gas-phase dissociation Fe(CO)3(CNMe)⁻ → Fe(CO)3⁻ + CNMe, CNMe: methyl isocyanide / ωB97M-V//ωB97X-D3(BJ) (remark: not checked against measurements; a ground state's spin is unsure) / dissociation energy (T = 0 K): 1.49 eV
gas-phase dissociation SnMe2(NH2)2⁻ → SnMe2(NH2) + NH2⁻ / ωB97M-V//ωB97X-D3(BJ) (remark: not checked against measurements; the ion is at best metastable) / dissociation energy (T = 0 K): 2.16 eV
gas-phase dissociation AlMe3(NHMe2)⁺ → AlMe3⁺ + HNMe2 / ωB97M-V//ωB97X-D3(BJ) (remark: not checked against measurements) / dissociation energy (T = 0 K): 2.20 eV
the gas-phase dissociation Ti(CH2SiMe3)Cl3⁻ → TiCl3 + CH2SiMe3⁻ / ωB97M-V//ωB97X-D3(BJ) (remark: not checked against measurements) / dissociation energy (T = 0 K): 3.92 eV
the gas-phase dissociation ZrCl4(PMe3)⁺ → ZrCl3(PMe3)⁺ + Cl / ωB97M-V//ωB97X-D3(BJ) (remark: not checked against measurements) / dissociation energy (T = 0 K): 2.14 eV
gas-phase dissociation Cu(acac)2⁺ → Cu(acac) + acac⁺ (rearranged), acac: acetylacetonato / ωB97M-V//ωB97X-D3(BJ) (remark: not checked against measurements; a ground state's spin is unsure) / dissociation energy (T = 0 K): 3.46 eV
the gas-phase dissociation SiF3(OEt)⁺ → SiF2(OEt) + F⁺ / ωB97M-V//ωB97X-D3(BJ) (remark: not checked against measurements) / dissociation energy (T = 0 K): 13.73 eV
the gas-phase dissociation n-C3F7⁺ → CF3CF2CF⁺ (rearranged) + F, parent molecule: heptafluoropropyl radical / ωB97M-V//ωB97X-D3(BJ) (remark: not checked against measurements) / dissociation energy (T = 0 K): 4.77 eV